DFT results

WSi₂N₄ homobilayer, layers parallel, sliding from AbBcBbA BcCaCcB into AbBcBbA CaAbAaC stacking, biaxial strain ε = +4%, site order: bottom to top, uppercase = anion by r2SCAN+rVV10 (remark: not checked against measurements) -> shear domain wall energy γ_DW from the Frenkel-Kontorova model 1.832 eV/nm, E_DW (tensile wall, FK model) 2.913 eV/nm, tensile DW width (FK model) 9.90 nm